| crystal | system | theory | remark | change in zero-point energy from the separated reactants to the product [eV] |
|---|---|---|---|---|
| adsorbate-free Si(001)-(2×1) | reaction NH3(g) → NH2* + H* (dissociative adsorption) at neighbouring atoms of two dimers in one row (bare Si and bare Si), surface cell area 2.36 nm² | r2SCAN+rVV10 | the path was followed in a higher electronic state | -0.01 |